First-principles data

Crystal, System, Method, Remark, Axial ⁴⁷Ti hyperfine coupling b (A∥ = a + 2b) [MHz]
4H-silicon carbide, "Ti-As pair (TiSi–AsSi), 4H polytype, charge 0, spin 1/2, on the hexagonal site of Si and the quasi-cubic site of Si, about Cs symmetry, nucleus: Ti with 4 C at 2.01 to 2.13 Å, part of the defect and with the most spin", PBEsol on HSE06 geometries, "transition-metal guests' couplings missed their lab check; the orbital term is left out, and may be large", 8.92